Computed values

Mo3Al2C(110) (P4132) on top of AlInP2(100) (P-4m2) [zincblende (110)] by r²SCAN+rVV10 → shortest distance across 2.31 Å, interface dipole -0.336 eV
MgGeP2(110) (I-42d) on top of ZrSe2(0001) (P-3m1) by r²SCAN+rVV10 → work of separation 0.254 J/m², shortest distance across 2.93 Å, interface dipole -0.0487 eV
NdBO3(101) (Pnma) on top of ZnO(10-10) (P63mc) by r²SCAN+rVV10 → work of separation 1.24 J/m², shortest distance across 2.01 Å, interface dipole -0.478 eV
Ni3B(010) (Pnma) on top of TiC(100) (Fm-3m) by r²SCAN+rVV10 → work of separation 3.73 J/m², shortest distance across 1.85 Å, contact potential 0.292 eV